At the vdW-DF2 level, TlGeSbI6 in P312 shows a formation energy of -0.91 eV/atom. At the PBEsol level, AlSr in I4/mmm shows a volume of 29.2 Å³/atom. According to rVV10, CoI6Sn2 in C2/m has a lowest optical phonon at the zone centre (negative if imaginary) of 15.90 cm⁻¹. At the DSH level, AsNa3Sb2Sr3 in P-62m (P = 3 GPa) shows a theoretical smallest direct gap of 1.994 eV. At the HSE06 level, AgNiTi4 in Cmmm (remark: without LO-TO splitting) shows a highest zone-center phonon of 329 cm-1. At the PET-OMAD-S (machine-learned potential) level, Al5Sn in Cmmm shows a lowest optical phonon at the zone centre (negative if imaginary) of 37.29 cm⁻¹. According to PET-OMat-S (machine-learned potential), Al2GaIn3Sb6 in C2/m has a lowest optical phonon at the zone centre (negative if imaginary) of 27.52 cm⁻¹. According to PET-OMAD-S+D3(BJ) (machine-learned potential), CdHgSeTe3Zn2 in Cm (under biaxial strain of +2% in the (001) plane, other dimensions fixed) has an energy relative to the unstrained cell of 7.205 meV/atom and a mean in-plane stress, positive in tension of 1.951 GPa.